Simulation summary

1. Bi2Pt2O7 [Fd-3m], Cr substituting for Pt, 1 in 8: r²SCAN (remark: doubtful: the moment doesn't fit the electron count, so bands are partly filled on this k-mesh) net spin magnetization integrated over the cell 2.141 μB, maximum spin magnetic moment on a single atom 2.340 μB
2. Ga3PAs2, (010) film, about 10 Å thick ({10-10} on the underlying hexagonal axes), with Sb for the outermost As: TASK computed smallest valence-to-conduction band gap at the same k-point 0.940 eV
3. Sr3NbAl2O9 [P-3m1], neutral Sr-on-Al antisite, 45-atom cell: LDA density of states N(E) averaged over approximately E_F ± 0.4 eV 0.371 states/eV per atom
4. TaW2MoSe8 [P-6m2], Mo_Se× defect (site 2 of 4), 36-atom cell, from the pure elements: PET-OMAD-S (machine-learned potential) (remark: doubtful: it includes the strain energy of another functional's geometry) defect formation enthalpy ΔH_f 5.0 eV
5. Ag2IrF6 [P-31m], Vac_F× defect, 27-atom cell, from the pure elements: LDA (remark: doubtful: it includes the strain energy of another functional's geometry) defect formation enthalpy ΔH_f 4.6 eV
6. Mn2Fe2NiPd2 [I4mm]: PBEsol total magnetic moment per atom 1.4 μ_B/atom
7. KLiO [Cmce], (001) surface, 9.6 Å film: r²SCAN+D3(BJ)-ATM ionization potential (IP) 4.3 eV
8. ZnHfN2 [R-3m]: HSE06 computed electronic band gap 2.2 eV
9. Mg4AuZn3 (10-10) surface [R-3m], 4.0 Å film: HSE03 (remark: doubtful) density of states N(E) averaged over approximately E_F ± 0.2 eV 0.372 states/eV per atom
10. MgMoSe4 [P2/c]: r²SCAN density of states N(E) averaged over approximately E_F ± 0.4 eV 0.360 states/eV per atom
11. HfCo6Zn5, thin (010)-oriented layer, about 12 Å thick ({110} on the underlying cubic axes): HISS computed electronic band gap 0.0 eV
12. InAu2Sb [Pm], Vac_Sb× defect, 32-atom cell: PBEsol density of states N(E) averaged over approximately E_F ± 0.4 eV 0.396 states/eV per atom